Simulation summary

Formula; Symmetry; System; Theory; Result
Sc6ZnBi2; P-62m; neutral zinc antisite on the bismuth site, simulation box of 27 atoms; DFT (PBEsol); mean density of states in a window of roughly ±0.4 eV centred on EF 1.407 states/eV per atom
Ba2GeNAs; P21/m; (010) surface, 8.4 Å film; r2SCAN meta-GGA; calculated energy gap 0.47 eV
ordered La2Hf0.5Zr0.5RuAs2O2; I-42m; -; TM; formation energy per atom -2.08 eV per atom
TaPt2S3Se3; Cm; sheet, layer count 1; r²SCAN+D3(BJ); "⟨dNN⟩ 2.412 angstrom; thickness between the outermost atoms 3.099 angstrom; a-axis lattice constant 3.537 angstrom; cell length b 18.23 angstrom"